Formula & Space group & System & Functional & Remark & Result \\
\hline
BaMg2O3 & No. 71 & - & SCAN0 & - & theoretical smallest direct gap 6.044 eV \\
IrRhZnGa & No. 216 & - & hybrid DFT (HSE06) & - & theoretical band gap 0.00 eV \\
Xe & No. 229 & - & SevenNet-l3i5+D3(BJ) (machine-learned potential) & - & energy relative to the fcc structure 8.24 meV/atom \\
BaY2Se3 & No. 164 & P3m1 ordering, 33% unlike pairs & DFT (r2SCAN) & doubtful & energy relative to the C2/m order -0.003 meV/atom \\
TaOsP & No. 62 & - & DFT (r2SCAN) & - & density of states within about 0.4 eV of the Fermi level 0.323 states/eV per atom \\
Na2ZnSnSe4 & No. 42 & - & DFT (PBEsol) & - & formation energy -0.70 eV per atom \\
C4H10N4O2 & No. 2 & at 4 gigapascals & r2SCAN+rVV10 & - & theoretical smallest direct gap 5.310 eV \\
MnNi6Zn & P4/mmm & - & DFT-LDA & - & net magnetic moment 0.51 μB per atom \\
V2Sn2S7Se & No. 156 & keeping the Nb2Sn2S7Se lattice & DFT-LDA & - & largest spin moment on one atom 1.089 μB \\
Mn2Pb & No. 189 & - & SCAN+rVV10 & - & density of states within about 0.2 eV of the Fermi level 0.655 states/eV per atom; spin polarisation near the Fermi level -45.78 %; largest spin moment on one atom 3.756 μB \\
MgGeSbAs & P1 & - & DFT (r2SCAN) & - & density of states within about 0.4 eV of the Fermi level 0.161 states/eV per atom; energy relative to the I212121 order 56.44 meV/atom \\
YbTaO4 & No. 141 & - & hybrid DFT (HSE06) & - & density 8.258 g/cm³; mean distance to the nearest neighbour 1.904 Å; lattice constant a 7.128 Å; lattice constant c 6.617 Å; mean distance from the Ta site to its 4 nearest neighbours 1.842 Å \\
tetragonal YOF & P4/nmm & on the lattice of PuOF & DFT (PBEsol) & without LO-TO splitting & highest zone-center phonon frequency 494 cm⁻¹ \\
PtReS4 & No. 12 & - & rev-vdW-DF2 & - & bulk modulus 58 GPa \\
Ba2Cu2BiAs & No. 187 & at 1.5 gigapascals & DFT (r2SCAN) & - & lattice constant a 8.989 Å; lattice constant c 9.324 Å; density 6.980 g/cm³; mean distance to the nearest neighbour 2.816 Å; shortest distance from Cu to its first shell of neighbours 2.418 Å; longest distance from Cu to its first shell of neighbours 2.743 Å \\
SrLi2O2 & No. 141 & - & hybrid DFT (HSE06) & - & formation energy -2.09 eV per atom \\